Task: estimate the r2SCAN+rVV10 result for a tetragonal FePt(001)/cubic KCl(100) junction (remark: this method failed a lab check: work of separation).
Answer: work of separation 0.506 J/m²